{"formula": "monoclinic Au2 Ga1 Se3", "sg": "Cc, No. 9", "xc": "HSE06", "calculated bandgap [eV]": 0.0}
{"formula": "orthorhombic Al3 Ga3 Ir2 Rh4", "sg": "Pmmm, No. 47", "case": "+2.4% strain along [100], no Poisson relaxation", "xc": "r2SCAN", "strain energy per atom [meV per atom]": 7.057, "stress along the uniaxial loading direction (positive for tension) [GPa]": 6.412}
{"formula": "tetragonal As1 C1 Cl1", "sg": "I4mm, No. 107", "xc": "HSE06+D3", "calculated bandgap [eV]": 4.0}
{"formula": "cubic ZrO2", "sg": "Fm-3m", "experiment": "density 5.89 g/cm³ (cubic, single crystal), a = 5.11 Å (cubic)", "xc": "HSE06", "density ρ [g/cm^3]": 6.271, "mean NN distance [Å]": 2.196, "unit cell dimension a [Å]": 5.072, "minimum nearest-neighbour distance for Zr [Å]": 2.196}
{"formula": "cubic Fe1 Ga1 Ni1 Ti1", "sg": "F4̄3m, No. 216", "xc": "r2SCAN", "remark": "not the ground state", "Debye temperature Θ_D from the average sound velocity [K]": 477.0}
{"formula": "monoclinic Co1 Sb1 Ti2", "sg": "P2₁/m, No. 11", "case": "same cell size and shape as Zr₂CoSb", "xc": "HISS", "near-Fermi-level density of states (DOS, window half-width ≈ 0.2 eV) [states/eV per atom]": 0.380}
{"formula": "trigonal Hg1 Mg2 S2 Te1", "sg": "P3m1, No. 156", "case": "ε_[0001] = +1%, uniaxial", "xc": "vdW-DF3-opt1", "volume [Å³ per atom]": 27}
{"formula": "tetragonal Ba2 K1 O6 Pt1", "sg": "P4/mmm, No. 123", "xc": "PBEsol", "remark": "doubtful", "near-Fermi-level density of states (DOS, window half-width ≈ 0.2 eV) [states/eV per atom]": 1.085}
{"formula": "Ag4CuIn", "sg": "F-43m", "xc": "r2SCAN", "remark": "without LO-TO splitting", "maximum zone-center phonon frequency (no LO-TO splitting) [cm-1]": 270}
{"formula": "cubic In1 Pd3", "sg": "Pm3̄m, No. 221", "xc": "LDA", "near-Fermi-level density of states (DOS, window half-width ≈ 0.2 eV) [states/eV per atom]": 0.808, "mean carrier speed at the Fermi energy [10⁵ m/s]": 3.619, "G_VRH [GPa]": 50.62, "modulus of elasticity (Hill average) [GPa]": 139.6, "c11 [GPa]": 224.8, "c12 [GPa]": 174.4}
{"formula": "trigonal Fe1 I1 K1 O6", "sg": "P312, No. 149", "case": "at 5 GPa", "xc": "SCAN+rVV10", "net spin moment [μB/atom]": 0.2}
{"formula": "triclinic Cl5 N2 P1", "sg": "P1, No. 1", "xc": "r2SCAN+D3(BJ)", "ΔE_f [eV atom⁻¹]": -0.6}
{"formula": "orthorhombic Ag1 Cu1 Ni1 Sn1", "sg": "Pmmm, No. 47", "case": "same cell size and shape as AgCuPdSn", "xc": "vdW-DF2", "net spin moment [μB/atom]": 0.0}
{"formula": "In2Ga4AlSb7", "sg": "R3m", "case": "+1.5% biaxial strain in the (11-20) plane", "xc": "r2SCAN", "volume [Å³ per atom]": 31}
{"formula": "orthorhombic Fe1 Mn1", "sg": "Cmmm, No. 65", "case": "under biaxial strain of +2.4% in the (010) plane, other dimensions fixed", "xc": "HSE12s", "net spin moment [μB/atom]": 3.4}
{"formula": "C4H12As10S8", "sg": "P-1", "case": "at 2 GPa", "xc": "HSE06+D3", "calculated minimum direct energy gap [eV]": 2.364}